formula & case & method & remark & result \\
\hline
(101) face of alpha-cristobalite SiO$_{2}$ carrying 4.9 hydroxyls per square nanometre as single silanols & C atom (in C12H15HfO; bonded to H, 2 C and Hf; one of 8 alike) of the adsorbed product of the step O-Hf(MeCp)2(OMe)* + H2O → O-Hf(MeCp)2(OH)* + MeOH (earlier: Hf(MeCp)2Me(OMe) binds at O-H and loses Me as CH4), coverage 0.61 per nm² & r2SCAN ΔSCF on r2SCAN+rVV10 geometries & not checked against measurements; the product may have lower forms & core-level C 1s binding-energy shift (relative to C bonded to H, 2 C and Hf in gaseous Hf(MeCp)2Me(OMe), a mean over 4 such atoms) 0.46 eV; initial-state part of the C 1s shift (relative to C bonded to H, 2 C and Hf in gaseous Hf(MeCp)2Me(OMe), a mean over 4 such atoms) 0.98 eV; final-state (screening) part of the C 1s shift (relative to C bonded to H, 2 C and Hf in gaseous Hf(MeCp)2Me(OMe), a mean over 4 such atoms) -0.52 eV \\
fluorinated monoclinic HfO2(001), with 7.6 bridging F per nm² & C atom (bonded to H and 3 F) of intact adsorbed CHF3, coverage 0.95 per nm² & PBEsol ΔSCF on r2SCAN+rVV10 geometries & not checked against measurements; one of several forms of this termination; the surface is metastable, as it has a lower form; less sure, as electrons probably drifted into a level that the hole pulls down & C 1s XPS peak shift on the binding-energy scale (zero at C bonded to H and 3 F in gas-phase CHF$_{3}$) -0.95 eV \\